{"compound": "Ti3TaIn2C2", "space_group": "P3m1", "method": "r2SCAN", "net moment [μB/atom]": 0.00}
{"compound": "trigonal ordered MoSe1.5S0.5", "space_group": "P3m1, no. 156", "method": "HSE06", "calculated least direct gap [eV]": 1.48}
{"compound": "hexagonal strontium nickelate", "space_group": "P63/mmc, no. 194", "method": "r2SCAN", "calculated Kane energy of the transition across the least direct gap [eV]": 0.00, "calculated height of the onset of absorption above the band gap [eV]": 0.45}
{"compound": "tetragonal ZrNi2P2", "space_group": "I4/mmm, no. 139", "method": "PBEsol", "lowest plasma frequency of any direction [eV]": 4.07, "highest plasma frequency of any direction [eV]": 4.11, "root-mean-square Fermi velocity [10⁵ m/s]": 4.49, "resistivity times mean free path [10⁻¹⁶ Ω m²]": 14.6, "resistivity times mean free path, along the best axis [10⁻¹⁶ Ω m²]": 13.9, "resistivity times mean free path, along the worst axis [10⁻¹⁶ Ω m²]": 14.9}